First-principles data

Within PBEsol, magnesium dioxide in Pa-3 (ε_[001] = -3%, uniaxial) (remark: without LO-TO splitting) is found to have a highest-frequency Γ mode without LO–TO splitting of 911 1/cm.
Within r2SCAN, SnSi4Ge2C in Cm (remark: without LO-TO splitting) is found to have a highest-frequency Γ mode without LO–TO splitting of 713 1/cm.